Simulation summary

[rev-vdW-DF2] I(ads) on Rh(111) with an existing CH₂CHCH₂ coverage of 3.0 nm⁻², 1.01 nm² cell: shortest I–Rh bond length between adsorbate and surface = 2.67 Å